First-principles data

ordered Sb₂SeS₀.₅Te₁.₅ (space group Cm, monoclinic) by PET-OMat-S (machine-learned potential) => formation energy 0.04 eV atom⁻¹
double perovskite Ba₂ScNbO₆, Ti-on-Sc substitution (TiSc), 1 in 4 by SCAN => calculated width of the largest electronic gap close to EF 2.778 eV, calculated energy gap between occupied and unoccupied states 0.000 eV
TiPtS2Se2 (space group P-3m1), P substituting for S, 1 in 8 by rev-vdW-DF2 => unit-cell edge length a 3.594 angstrom, lattice parameter c 10.73 angstrom, mean dopant-site bond length (CN = 3) 2.481 angstrom, relative variation of the volume per atom -1.505 %
Sn₃SeS₂O₃, sheet by r²SCAN+D3(BJ) (remark: doubtful) => VBM depth below vacuum 6.64 eV